DFT results

When PbGeO$_{2}$ in Cm (at a pressure of 1 GPa) is calculated with rev-vdW-DF2, the unit cell dimension a is 4.938 angstrom, the unit cell dimension b is 4.825 angstrom, the c-axis lattice parameter is 11.37 angstrom, the calculated density is 7.652 g cm⁻³, the nearest-neighbor distance averaged over all atoms is 2.002 angstrom and the minimum first-shell distance around Ge is 1.905 angstrom.